DFT results

## low-density a-InGaZnO4 (ρ = 5.24 g/cm³), O vacancy holding one H (charge 0; as H on metal; the missing O was bonded to 2 Ga and 1 Zn; nearest metals Ga at 1.8 Å, Ga at 1.8 Å, In at 3.0 Å, Zn at 3.1 Å and Zn at 4.0 Å)
LAK on r2SCAN geometries results
remark: not checked against measurements; a learned potential made the glass; this form is never the stable one in HSE06
In, Ga and H hyperfine-induced ESR width (SD of the full spectrum about its centre): 759.1 mT
standard deviation of the complete electron paramagnetic resonance line shape from hyperfine coupling to all indium, gallium and hydrogen nuclei but the single largest contributor: 7.1 mT
unpaired-spin participation ratio relative to the cell size (about 170 atoms): 0.021

## a-In-Zn-O (cation ratio In:Zn = 1:5), O vacancy with one H 2.7 Å away (charge 0; as H on metal; the missing O was bonded to 1 In and 2 Zn; the metals nearest to the vacant site are In at 1.7 Å, Zn at 2.2 Å, Zn at 2.5 Å, Zn at 2.6 Å and Zn at 3.1 Å)
HSE06 on r2SCAN geometries results
remark: not checked against measurements; a learned potential made the glass; this form is never the stable one in HSE06
In, Ga and H hyperfine-induced ESR width (SD of the full spectrum about its centre): 477.6 mT
standard deviation of the complete electron paramagnetic resonance line shape from hyperfine coupling to all indium, gallium and hydrogen nuclei but the single largest contributor: 2.1 mT
unpaired-spin participation ratio relative to the cell size (about 150 atoms): 0.035

## amorphous oxide with a metal composition of In:Ga:Zn = 5:1:3, O vacancy with one H 2.3 Å away (charge 0; as H on metal; the missing O was bonded to 3 In and 1 Zn; the metals nearest to the vacant site are In at 1.9 Å, In at 2.0 Å, In at 2.7 Å, Zn at 2.7 Å and In at 3.4 Å)
LAK on r2SCAN geometries results
remark: not checked against measurements; a learned potential made the glass; the structure isn't a minimum in HSE06; this form is never the stable one in HSE06
In, Ga and H hyperfine-induced ESR width (SD of the full spectrum about its centre): 196.9 mT
standard deviation of the complete electron paramagnetic resonance line shape from hyperfine coupling to all indium, gallium and hydrogen nuclei but the single largest contributor: 121.4 mT
unpaired-spin participation ratio relative to the cell size (about 170 atoms): 0.057

## amorphous oxide with a metal composition of In:Ga:Zn = 2:3:1, O vacancy with one H 3.4 Å away (charge 0; as H on metal; the missing O was bonded to 2 In and 2 Ga; the metals nearest to the vacant site are In at 2.2 Å, In at 2.3 Å, Zn at 2.4 Å, In at 2.7 Å and Ga at 3.2 Å)
r2SCAN results
remark: not checked against measurements; a learned potential made the glass; this form is never the stable one in HSE06
In, Ga and H hyperfine-induced ESR width (SD of the full spectrum about its centre): 307.3 mT
standard deviation of the complete electron paramagnetic resonance line shape from hyperfine coupling to all indium, gallium and hydrogen nuclei but the single largest contributor: 154.8 mT
unpaired-spin participation ratio relative to the cell size (about 170 atoms): 0.064